PBE0-D3(BJ)//ωB97X-D3(BJ) predicts that the gas-phase DEA pathway from SiH₃(CF₃) to the fragment anion CF₃⁻ and its neutral counterpart SiH₃ (remark: not checked against measurements) has a minimum energy thermochemically required for the reaction at 0 K of 1.91 eV.
r²SCAN-D4//ωB97X-D3(BJ) predicts that the gas-phase dissociative ionization e⁻ + WO(NMe2)2 → W(NMe2)2 + O⁺ + 2 e⁻ (remark: not checked against measurements; a ground state's spin is unsure) has a minimum energy thermochemically required for the reaction at 0 K of 21.97 eV.
r²SCAN-D4//ωB97X-D3(BJ) predicts that the gas-phase dissociative electron attachment e⁻ + Zr(tBu)Cl3 → Zr(tBu)Cl2⁻ (rearranged) + Cl (remark: not checked against measurements; a ground state's spin is unsure) has a minimum energy thermochemically required for the reaction at 0 K of 4.23 eV.
B2GP-PLYP-D3(BJ)//ωB97X-D3(BJ) gives the gas-phase dissociative electron attachment e⁻ + Ge(iPr)Cl3 → GeCl3 + iPr⁻ (remark: not checked against measurements) a minimum energy thermochemically required for the reaction at 0 K of 3.54 eV.
B2GP-PLYP-D3(BJ)//ωB97X-D3(BJ) predicts that the gas-phase ion-pair formation e⁻ + TiCl3(NEtMe) → TiCl2(NEtMe)⁺ (rearranged) + Cl⁻ + e⁻ (remark: not checked against measurements) has a minimum energy thermochemically required for the reaction at 0 K of 7.95 eV.
B2GP-PLYP-D3(BJ)//ωB97X-D3(BJ) predicts that the gas-phase ion-pair formation e⁻ + GeCl3(NEt2) → GeCl3⁻ + NEt2⁺ (rearranged) + e⁻ (remark: not checked against measurements) has a minimum energy thermochemically required for the reaction at 0 K of 4.41 eV.
CCSD(T)//ωB97X-D3(BJ) gives the gas-phase dissociative electron attachment e⁻ + HfH2Cl2 → HfH2Cl + Cl⁻ (remark: not checked against measurements) a minimum energy thermochemically required for the reaction at 0 K of 1.99 eV.
CCSD(T)//ωB97X-D3(BJ) predicts that electron-impact dissociative attachment of VH₄ gas forming VH₃ and H⁻ (remark: not checked against measurements) has a minimum energy thermochemically required for the reaction at 0 K of 1.07 eV.
B2GP-PLYP-D3(BJ)//ωB97X-D3(BJ) predicts that the gas-phase dissociative ionization e⁻ + In(NHMe)3 → In(NHMe)2 + NHMe⁺ (rearranged) + 2 e⁻ (remark: not checked against measurements) has a minimum energy thermochemically required for the reaction at 0 K of 8.61 eV.
r²SCAN-D4//ωB97X-D3(BJ) predicts that the gas-phase dissociative electron attachment e⁻ + SiH2(NHMe2) → SiH(NHMe2)⁻ (as loosely held pieces) + H (remark: not checked against measurements) has a minimum energy thermochemically required for the reaction at 0 K of 2.87 eV.
CCSD(T)//ωB97X-D3(BJ) gives electron-impact dissociative attachment of CuO₂ gas forming CuO and O⁻ (remark: not checked against measurements; a ground state's spin is unsure) a minimum energy thermochemically required for the reaction at 0 K of 1.07 eV.
B2GP-PLYP-D3(BJ)//ωB97X-D3(BJ) gives the gas-phase dissociative electron attachment e⁻ + SbH2Me → SbH2 + CH3⁻ (remark: not checked against measurements) a minimum energy thermochemically required for the reaction at 0 K of 2.37 eV.
PBE0-D3(BJ)//ωB97X-D3(BJ) predicts that electron-impact dissociative attachment of IrO₂F gas forming IrO₂ and F⁻ (remark: not checked against measurements) has a minimum energy thermochemically required for the reaction at 0 K of 0.79 eV.
ωB97M-V//ωB97X-D3(BJ) predicts that the gas-phase dissociative electron attachment e⁻ + Hf(EtCp)(NMe2)3 → Hf(EtCp)(NMe2)2 + NMe2⁻ (remark: not checked against measurements) has a minimum energy thermochemically required for the reaction at 0 K of 3.44 eV.
CCSD(T)//ωB97X-D3(BJ) gives the gas-phase electron-impact dissociative ionization TiCl₃(NH₂) + e⁻ → NH₂⁺ + TiCl₃ + 2e⁻ (remark: not checked against measurements; some of this molecule's thresholds have a large triples correction) a minimum energy thermochemically required for the reaction at 0 K of 14.67 eV.
r²SCAN-D4//ωB97X-D3(BJ) gives the gas-phase ion-pair formation e⁻ + GaMe(NCO) → Ga(NCO)⁻ + CH3⁺ + e⁻ (remark: not checked against measurements) a minimum energy thermochemically required for the reaction at 0 K of 10.66 eV.
ωB97M-V//ωB97X-D3(BJ) gives the gas-phase dissociative electron attachment e⁻ + n-C3F7OCF=CF2 → n-C3F7 + CF2CFO⁻ (parent molecule: perfluoro(propyl vinyl ether)) (remark: not checked against measurements) a minimum energy thermochemically required for the reaction at 0 K of 0.14 eV.
CCSD(T)//ωB97X-D3(BJ) predicts that the gas-phase dissociative ionization e⁻ + Zr(NMe2)(OH)2 → Zr(NMe2)(OH) + OH⁺ + 2 e⁻ (remark: not checked against measurements; a ground state's spin is unsure) has a minimum energy thermochemically required for the reaction at 0 K of 18.68 eV.
ωB97M-V//ωB97X-D3(BJ) gives the gas-phase ion-pair formation e⁻ + AlBr3(PMe3) → AlBr2(PMe3)⁺ + Br⁻ + e⁻ (remark: not checked against measurements) a minimum energy thermochemically required for the reaction at 0 K of 6.87 eV.
PBE0-D3(BJ)//ωB97X-D3(BJ) predicts that the gas-phase ion-pair formation e⁻ + La(iPr-fmd) → La⁺ + iPr-fmd⁻ + e⁻ (iPr-fmd: N,N'-diisopropylformamidinato) (remark: not checked against measurements; a ground state's spin is unsure; an atom's spin-orbit lowering may be too small) has a minimum energy thermochemically required for the reaction at 0 K of 7.89 eV.
B2GP-PLYP-D3(BJ)//ωB97X-D3(BJ) gives dissociative electron ionisation of an isolated SiFClBrI molecule into SiFBrI⁺, atomic chlorine and 2 outgoing electrons (remark: not checked against measurements) a minimum energy thermochemically required for the reaction at 0 K of 12.21 eV.
PBE0-D3(BJ)//ωB97X-D3(BJ) predicts that the gas-phase dipolar dissociation e⁻ + W(C₂H₄)(CO)₄ → W(C₂H₄)(CO)₃⁻ + CO⁺ + e⁻ (remark: not checked against measurements) has a minimum energy thermochemically required for the reaction at 0 K of 14.07 eV.
ωB97M-V//ωB97X-D3(BJ) gives the gas-phase dissociative ionization e⁻ + 1-C4H8 → CH3CHCHCH2⁺ + H + 2 e⁻ (parent molecule: 1-butene) a minimum energy thermochemically required for the reaction at 0 K of 10.86 eV.
PBE0-D3(BJ)//ωB97X-D3(BJ) gives the InH₂⁻ + PH₃ channel of dissociative attachment to InH₂(PH₃) in the gas phase (remark: not checked against measurements) a minimum energy thermochemically required for the reaction at 0 K of -0.93 eV.